DFT results

1. IrF6* dissociation to IrF5* and F* on the Al/Ir-terminated IrAl(110) surface at a preadsorbed CH3 coverage of 6.8 nm⁻², surface cell area 1.02 nm²: rev-vdW-DF2 (remark: the saddle has no imaginary mode on a rigid slab) Ir-F separation at the saddle point for the dissociating bond 2.80 angstrom, Bader charge on the adsorbate in the transition state (net) -2.40 e, ZPE correction to the forward barrier -0.02 eV